First-principles data

transition-state theory on rev-vdW-DF2//r²SCAN+rVV10 (no better than guessing on published processes) gives the initial uptake of tetrakis(dimethylamido)hafnium after the inhibitor N,N-dimethylaniline (100 Pa; a full layer wherever it stays) on clean Ru(0001) compared with amorphous HfO2 with an OH density of 6.7 nm⁻² (gas-phase precursor at a pressure of 10 Pa) (remark: this method missed its lab check on sticking probabilities; first steps on ideal surfaces, not a film's selectivity; one patch of a glass that a learned potential made; this approach missed its lab check on selectivity; uptake on Ru(0001) may be too high) a base-10 logarithm of the uptake rate on Ru(0001) relative to HfO2 at 150 °C of -18.6, a base-10 logarithm of the uptake rate on Ru(0001) relative to HfO2 at 250 °C of -17.1 and a base-10 logarithm of the uptake rate on Ru(0001) relative to HfO2 at 350 °C of -15.8.